Calculated properties

With EAM (force field), we obtain for Ti2W3 (space group R-3m, No. 166) a volume of 16.7 Å³ per atom.